crystal, case, method, remark, result
α-cristobalite SiO2(101) terminated by 4.9 non-geminal single silanol groups per nm², "reaction O-Ru(EtCp)* + H2O + H2O → O-Ru(OH)* + EtCpH + H2O (co-reactant's ligand exchange; following O-H* + Ru(EtCp)(dmpd) → O-Ru(EtCp)* + Hdmpd; the grafted Ru is bonded to one O and one OH of the surface; dmpd = 2,4-dimethylpentadienyl), 1.63 nm² simulation cell", ωB97M-V//r²SCAN+rVV10, not checked against measurements, energy of co-adsorbing both molecules ahead of reaction (negative when bound) -1.54 eV
Si(110) with a single hydrogen atom chemisorbed on each first-layer silicon atom, "etch step (*Si)(*SiH)SiF2 + HF(g) + NH3(g) → (*SiH)SiF3 + *SiH + NH3(g) (HF breaking the Si-Si back bond, with NH3 as the proton's relay; once the site has reacted with 1 HF), lateral cell size: 1.25 nm²", rev-vdW-DF2//r²SCAN+rVV10, not checked against measurements, simultaneous adsorption energy of both reactant molecules (below zero when bound) -0.96 eV; energy of the separated products relative to the separated reactants -1.81 eV; final-state energy relative to the separated reactants (products still adsorbed) -2.06 eV; E_des of the gaseous product 0.25 eV